{"compound": "BaTiNb2O8", "space_group": "P-3m1", "method": "r²SCAN", "theoretical smallest direct gap [eV]": 3.383}